[r2SCAN] orthorhombic Pt₆Fe₅W (space group Cmmm): average Bader volume per W atom = 13.1 Å^3, average Bader volume per Fe atom = 10.2 Å^3, average Bader volume per Pt atom = 17.5 Å^3
[r2SCAN] orthorhombic Ir₅La₂Si₄ (space group Fmmm): average Bader volume per La atom = 20.4 Å^3, average Bader volume per Ir atom = 22.0 Å^3, average Bader volume per Si atom = 11.4 Å^3
[r2SCAN] La2Pt4Ga3As (space group P-4m2): average Bader volume per La atom = 21.2 Å^3, average Bader volume per Pt atom = 23.6 Å^3, average Bader volume per Ga atom = 13.9 Å^3, average Bader volume per As atom = 17.7 Å^3
[r2SCAN] CoSn4 (space group Fdd2): average Bader volume per Co atom = 15.1 Å^3, average Bader volume per Sn atom = 26.1 Å^3
[r2SCAN] LaPdSi3 (space group P2/m): average Bader volume per La atom = 21.0 Å^3, average Bader volume per Pd atom = 20.3 Å^3, average Bader volume per Si atom = 18.5 Å^3
[r2SCAN+rVV10] orthorhombic SrBaOTe (space group Cmcm): average Bader volume per Ba atom = 29.7 Å^3, average Bader volume per Sr atom = 19.1 Å^3, average Bader volume per O atom = 19.6 Å^3, average Bader volume per Te atom = 53.1 Å^3
[r2SCAN] monoclinic CdPbK₂F₆ (space group P2₁/c): average Bader volume per K atom = 19.8 Å^3, average Bader volume per Pb atom = 21.7 Å^3, average Bader volume per Cd atom = 14.5 Å^3, average Bader volume per F atom = 17.0 Å^3
[r2SCAN] tetragonal Ag₂SrO₄ (space group I4₁/a): average Bader volume per Ag atom = 14.1 Å^3, average Bader volume per Sr atom = 16.2 Å^3, average Bader volume per O atom = 12.9 Å^3
[r2SCAN+U+rVV10] monoclinic CuAg₄Cl₇ (space group Cm): average Bader volume per Ag atom = 18.1 Å^3, average Bader volume per Cu atom = 10.7 Å^3, average Bader volume per Cl atom = 23.6 Å^3
[r2SCAN] rhombohedral Cu₂Co₁₅La₂ (space group R-3m): average Bader volume per La atom = 19.4 Å^3, average Bader volume per Co atom = 12.8 Å^3, average Bader volume per Cu atom = 11.8 Å^3
[r2SCAN] tetragonal TaYSi (space group P4/nmm): average Bader volume per Y atom = 17.3 Å^3, average Bader volume per Ta atom = 17.8 Å^3, average Bader volume per Si atom = 27.1 Å^3
[r2SCAN] C40 CrSi2 (space group P6222): average Bader volume per Cr atom = 9.9 Å^3, average Bader volume per Si atom = 12.4 Å^3
[r2SCAN] Y2CuTiS5 (space group Cmc21): average Bader volume per Y atom = 14.4 Å^3, average Bader volume per Cu atom = 11.9 Å^3, average Bader volume per Ti atom = 9.9 Å^3, average Bader volume per S atom = 23.6 Å^3
[r2SCAN+rVV10] monoclinic Pd₃CuO₈ (space group C2/m): average Bader volume per Cu atom = 7.6 Å^3, average Bader volume per Pd atom = 11.1 Å^3, average Bader volume per O atom = 11.5 Å^3
[r2SCAN] monoclinic BiIrP (space group P2₁/c): average Bader volume per Ir atom = 19.3 Å^3, average Bader volume per Bi atom = 23.4 Å^3, average Bader volume per P atom = 17.0 Å^3
[r2SCAN] Rh2AuGa2 (space group P4/mbm): average Bader volume per Rh atom = 16.4 Å^3, average Bader volume per Au atom = 18.9 Å^3, average Bader volume per Ga atom = 11.1 Å^3
[r2SCAN+rVV10] triclinic C₁₉H₁₂ClN₃O (space group P-1): average Bader volume per C atom = 9.9 Å^3, average Bader volume per H atom = 6.2 Å^3, average Bader volume per O atom = 18.2 Å^3, average Bader volume per N atom = 14.3 Å^3, average Bader volume per Cl atom = 28.9 Å^3
[r2SCAN+rVV10] K2RaBr6 (space group P-1): average Bader volume per K atom = 21.6 Å^3, average Bader volume per Ra atom = 32.6 Å^3, average Bader volume per Br atom = 39.3 Å^3
[r2SCAN+U] trigonal IrMnAsO₆ (space group P-31c): average Bader volume per Mn atom = 9.6 Å^3, average Bader volume per Ir atom = 11.5 Å^3, average Bader volume per As atom = 6.1 Å^3, average Bader volume per O atom = 11.6 Å^3
[r2SCAN] orthorhombic Ag₆YCa₅ (space group Cmmm): average Bader volume per Ca atom = 15.1 Å^3, average Bader volume per Y atom = 17.6 Å^3, average Bader volume per Ag atom = 34.0 Å^3
[r2SCAN] orthorhombic Pt₃Pd₃Mn₂ (space group Pmmm): average Bader volume per Mn atom = 10.1 Å^3, average Bader volume per Pd atom = 15.2 Å^3, average Bader volume per Pt atom = 17.7 Å^3
[r2SCAN] cubic AlFr₃F₆ (space group Fm-3m): average Bader volume per Fr atom = 38.0 Å^3, average Bader volume per Al atom = 3.0 Å^3, average Bader volume per F atom = 15.5 Å^3
[r2SCAN] tetragonal Ir₅ZrP (space group P4/mmm): average Bader volume per Zr atom = 10.8 Å^3, average Bader volume per Ir atom = 16.7 Å^3, average Bader volume per P atom = 10.6 Å^3
[r2SCAN] ScNi9Sn2 (space group P4/mmm): average Bader volume per Sc atom = 9.3 Å^3, average Bader volume per Ni atom = 12.4 Å^3, average Bader volume per Sn atom = 14.7 Å^3